Calculations on Zn₄Si₄Bi₆SbP [No. 1] with SG4 yield an energy of mixing from Zn2Si2Bi3Sb and Zn2Si2Bi3P in the C2 structure of 7.572 meV/atom.